Calculated properties

reaction CuO(iPr-amd)* → CuO* + iPr-amd* on Cu(111), iPr-amd: N,N'-diisopropylacetamidinate / optB88-vdW//rev-vdW-DF2 (remark: the same calculation in rev-vdW-DF2 missed its lab check; the saddle has no imaginary mode on a rigid slab) / forward activation barrier from the adsorbed reactant: 0.90 eV